formula & symmetry & system & method & remark & result & lab value \\
\hline
filled skutterudite LaFe$_4$P$_{12}$ & - & - & r2SCAN, from the Fermi surface & - & ⟨ω$_p$⟩ 1.63 eV & - \\
Zr3Zn & Pm-3n & spin-orbit: if heavy & isotropic Eliashberg theory in r2SCAN & - & superconducting critical temperature T$_c$ from the isotropic Eliashberg equations 3.6 K & - \\
TiGe$_2$O$_6$ & P$\bar{3}$1m, No. 162 & - & DFT (r2SCAN) & - & heat of formation -2.25 eV per atom & - \\
TaSe3 & P21/m & no spin & optB86b-vdW & - & mean atomic volume 21.4 Å³/atom & - \\
LiNd$_2$O$_3$ & Immm, No. 71 & - & DFT (r2SCAN) & 4f moments left out & total magnetic moment per atom 0.00 Bohr magnetons per atom & - \\
rhombohedral Ca$_3$SiO$_5$ & R3m, No. 160 & - & PBE0, of the electrons alone, at long wavelengths & - & birefringence Δn 0.000; index of refraction 1.701 & size of the birefringence = 0.006 (hatrurite, at 589 nm, approximate value, natural mineral), refractive index = 1.718 (hatrurite, at 589 nm, along c) \\
CaTa$_3$ON$_5$ & P3$_1$, No. 144 & pair: N O & PET-MAD, in a cluster expansion on structures that the potential relaxed and DFT didn't & - & energy of ordering from the cluster expansion of a machine-learned force field 28 meV/atom & - \\
Bi$_8$Ni$_8$O$_{23}$ & Pmc2$_1$, No. 26 & - & r2SCAN+U & - & density 8.41 g/cm3; E$_{compound}$ − E$_{competing}$ phases 27 meV/atom & - \\
LiTl2CrF6 & P-3m1 & (10-12) surface & DFT (r2SCAN) & - & γ$_{surf}$ 0.30 J m-2 & - \\
Cd$_2$SiTe$_4$ & I$\bar{4}$, No. 82 & - & r2SCAN+rVV10 & - & incompressibility 33 GPa & - \\
TeO$_2$ & P2$_1$2$_1$2$_1$, No. 19 & - & r2SCAN+rVV10 & - & total magnetic moment per atom 0.00 Bohr magnetons per atom & - \\
LiMg$_6$Ga$_2$AlTe$_9$ & Cm, No. 8 & - & hybrid DFT (HSE06) & - & calculated band gap 0.93 eV & - \\